Crystal, Symmetry, Method, Shear modulus (Hill average) [GPa], Young's modulus (Hill average) [GPa], Elastic constant C11 [GPa], Elastic constant C12 [GPa], Elastic constant C13 [GPa], Elastic constant C33 [GPa]
Sr2AuO2F, R-3m, PET-OMAD-S (machine-learned potential), 11.10, 31.23, 84.20, 66.80, 41.64, 58.84
trigonal ScLuRb₂S₄, #164, PET-MAD-S 1.6 (machine-learned potential), 28.89, 72.56, 90.47, 32.65, 25.55, 97.29